Computed values

* ordered InP₀.₅As₀.₅ (R3m, No. 160): DFT-PBE volumetric mass density 4.973 g cm⁻³, average nearest-neighbor distance ⟨dNN⟩ 2.607 Å, a 4.294 Å, lattice parameter c 21.05 Å, mean distance between the indium site and the 4 closest atoms 2.630 Å
* TaNb₂TiSi₄ (Pmm2, No. 25), -1% axial strain in the [100] direction: DFT-PBEsol DOS within ~0.2 eV of EF 0.443 states/eV per atom, E_strain 0.151 meV/atom, σ (uniaxial, tension positive) -0.317 GPa
* AlSrLiF₆ (P312, No. 149): DFT-PBE ΔHf -3.6 eV per atom
* SnCu₂GeO₆ (R3, No. 146), lattice parameters set to Cd₂SnGeO₆ values: DFT-PBE largest atomic spin magnetic moment 0.641 μ_B
* SbGaNP (Pm, No. 6): RPBE DOS within ~0.2 eV of EF 0.102 states/eV per atom
* Cu₄SiCS₆ (C2, No. 5): DFT-PBE volume per atom 18 Å³/atom
* AlTi₃C₂ MAX phase: MACE-MPA-0 (machine-learned potential) volume per atom 13 Å³/atom
* In (P6₃/mmc, No. 194): DFT-PBE (remark: doubtful) DOS within ~0.2 eV of EF 0.488 states/eV per atom, mean Fermi velocity ⟨vF⟩ 11.12 10⁵ m/s